{"formula": "(11-20)-oriented NdMo6O2S6 surface", "sg": "R-3", "xc": "RPBE", "adsorption energy of atomic hydrogen at the GGA-RPBE level [eV]": 0.16}
{"formula": "V-Mo-Pd-Au compound VMo7PdAu3", "sg": "C2/m", "case": "(001) face, slab: large", "xc": "RPBE", "adsorption energy of atomic hydrogen at the GGA-RPBE level [eV]": 0.25, "RPBE-calculated adsorption energy E_ads for CO [eV]": -0.59, "energy of adsorption of H minus that of CO using the Hammer–Hansen–Nørskov revised PBE (RPBE) functional [eV]": 0.84}
{"formula": "palladium lead telluride Pd6PbTe", "sg": "Fm-3m", "case": "(111) face", "xc": "RPBE", "adsorption energy of atomic hydrogen at the GGA-RPBE level [eV]": -0.31}
{"formula": "nickel copper hydride NiCuH", "sg": "P4/mmm", "xc": "RPBE", "adsorption energy of atomic hydrogen at the GGA-RPBE level [eV]": -0.10}
{"formula": "Ta4N5", "sg": "I4/m", "case": "(001) surface", "xc": "RPBE", "adsorption energy of atomic hydrogen at the GGA-RPBE level [eV]": -0.11}
{"formula": "Bi2RhIrSe2", "sg": "P21", "case": "(001) surface", "xc": "RPBE", "adsorption energy of atomic hydrogen at the GGA-RPBE level [eV]": -0.38}
{"formula": "BaMnO2", "sg": "P3121", "case": "(0001) surface", "xc": "RPBE", "adsorption energy of atomic hydrogen at the GGA-RPBE level [eV]": -0.53}
{"formula": "Hf2Si2AsTe", "sg": "Pmma", "case": "(001) surface, slab: large", "xc": "RPBE", "adsorption energy of atomic hydrogen at the GGA-RPBE level [eV]": -0.02, "RPBE-calculated adsorption energy E_ads for OH [eV]": 0.48, "energy of adsorption of H minus that of OH using the Hammer–Hansen–Nørskov revised PBE (RPBE) functional [eV]": -0.50}
{"formula": "LiCu3", "sg": "P63/mmc", "case": "(0001) surface", "xc": "RPBE", "remark": "relaxed again to a volume 9% larger than its try's", "adsorption energy of atomic hydrogen at the GGA-RPBE level [eV]": -0.15, "RPBE-calculated adsorption energy E_ads for OH [eV]": -0.29, "energy of adsorption of H minus that of OH using the Hammer–Hansen–Nørskov revised PBE (RPBE) functional [eV]": 0.14}
{"formula": "NiGaSi", "sg": "R-3m", "case": "(0001) surface", "xc": "RPBE", "adsorption energy of atomic hydrogen at the GGA-RPBE level [eV]": 0.07}
{"formula": "magnesium palladium silicide Mg2Pd5Si", "sg": "Pbam", "case": "(201) face", "xc": "RPBE", "adsorption energy of atomic hydrogen at the GGA-RPBE level [eV]": -0.47}
{"formula": "tungsten semicarbide (W2C)", "sg": "Pnnm", "case": "(011) face, slab: large", "xc": "RPBE", "adsorption energy of atomic hydrogen at the GGA-RPBE level [eV]": -0.46}
{"formula": "lanthanum zirconium nitride LaZr2N3", "sg": "P-3m1", "case": "(10-12) face", "xc": "RPBE", "adsorption energy of atomic hydrogen at the GGA-RPBE level [eV]": -0.38}
{"formula": "(110)-oriented B2 CoGa surface", "case": "slab: large", "xc": "RPBE", "adsorption energy of atomic hydrogen at the GGA-RPBE level [eV]": -0.29, "adsorption energy of atomic chlorine at the GGA-RPBE level [eV]": -0.62, "hydrogen adsorption energy minus chlorine adsorption energy calculated with the RPBE functional [eV]": 0.33}
{"formula": "yttrium nickel silicide YNiSi3", "sg": "Cmmm", "case": "(131) face", "xc": "RPBE", "adsorption energy of atomic hydrogen at the GGA-RPBE level [eV]": -0.05, "RPBE-calculated adsorption energy E_ads for CH3 [eV]": 0.47, "energy of adsorption of H minus that of CH3 using the Hammer–Hansen–Nørskov revised PBE (RPBE) functional [eV]": -0.52}
{"formula": "tantalum nickel arsenide TaNiAs2", "sg": "P6_3/mmc", "case": "(0001) face", "xc": "RPBE", "adsorption energy of atomic hydrogen at the GGA-RPBE level [eV]": -0.23}
{"formula": "La6GaTe5", "sg": "P-3m1", "case": "(01-14) surface", "xc": "RPBE", "adsorption energy of atomic hydrogen at the GGA-RPBE level [eV]": -0.57}
{"formula": "Mg-Ni-Ag compound Mg9NiAg6", "sg": "Pm-3m", "case": "(110) face", "xc": "RPBE", "adsorption energy of atomic hydrogen at the GGA-RPBE level [eV]": -0.37}
{"formula": "nickel lead arsenide Ni6Pb3As5", "sg": "P-3m1", "case": "(0001) face", "xc": "RPBE", "adsorption energy of atomic hydrogen at the GGA-RPBE level [eV]": 0.60}
{"formula": "magnesium scandium tantalum nitride MgScTa2N4", "sg": "P-3m1", "case": "(10-10) face", "xc": "RPBE", "adsorption energy of atomic hydrogen at the GGA-RPBE level [eV]": -0.78}
{"formula": "Co-Cu-In compound Co2CuIn7", "sg": "I4/mmm", "case": "(101) face, slab: large", "xc": "RPBE", "remark": "relaxed again to a volume 8% larger than its try's", "adsorption energy of atomic hydrogen at the GGA-RPBE level [eV]": -0.15, "RPBE-calculated adsorption energy E_ads for CO [eV]": -1.93, "energy of adsorption of H minus that of CO using the Hammer–Hansen–Nørskov revised PBE (RPBE) functional [eV]": 1.78}
{"formula": "(001)-oriented ThNiBN surface", "sg": "P4/nmm", "xc": "RPBE", "adsorption energy of atomic hydrogen at the GGA-RPBE level [eV]": 0.17}
{"formula": "Ni2GeSi", "sg": "P21/m", "xc": "RPBE", "remark": "−0.02 eV on another face", "adsorption energy of atomic hydrogen at the GGA-RPBE level [eV]": -0.44}
{"formula": "thallium copper palladium sulfide TlCu7Pd24S14", "sg": "Cm", "case": "(001) face", "xc": "RPBE", "adsorption energy of atomic hydrogen at the GGA-RPBE level [eV]": -0.08}